Computed values

GeI8Pb3 (R-3m, No. 166); r2SCAN+rVV10; volume 40.5 Å3/atom